First-principles data

1. NpOI (space group P4/nmm), free-standing 2D crystal, 1L: LDA+U magnetic moment per atom 1.33 Bohr magnetons per atom
2. MnGaGe (manganese gallium germanide) (space group P4/nmm), rhodium dopant on a manganese site (Rh_Mn), 1/8 substitution: DFT-PBEsol a-axis lattice constant 3.914 Å, unit-cell edge length c 5.717 Å, average distance from the impurity site to the 12 nearest atoms 2.647 Å, ΔV/V (per-atom volumes) 1.301 %
3. Ru2NiCu (space group P4/mmm), (110) surface, 9.0 Å film: DFT-PBEsol calculated bandgap 0.00 eV
4. HfTa3Si2 (hafnium tantalum silicide) (space group Fmm2), (110) slab, film thickness 6.6 Å: DFT-HSE06 calculated bandgap 0.00 eV
5. rock-salt AgBr (space group Fm-3m), O substituting for Br, 1 in 16: MACE-MPA-0 (machine-learned potential) substitution energy 1.02 eV
6. MgZn2-type KAg2 (10-10) surface, film thickness 9.9 Å: DFT-HSE06 density of states N(E) averaged over approximately E_F ± 0.2 eV 0.296 states/eV per atom
7. Be2SeTe (space group P-4m2), neutral beryllium interstitial (Be_i), 32-atom host supercell: MS1 total magnetization of the cell 0.001 μ_B, max. atomic spin moment m_s 0.000 μ_B
8. G-phase MnAl12, thallium dopant on an aluminum site (Tl_Al), doped with 8.33% thallium: DFT-HSE06 density of states N(E) averaged over approximately E_F ± 0.4 eV 0.239 states/eV per atom